Calculated properties

## Au6In in P4/mmm, Cd substituting for In, 1 in 4
DFT (r2SCAN) results
substitution energy: -0.14 eV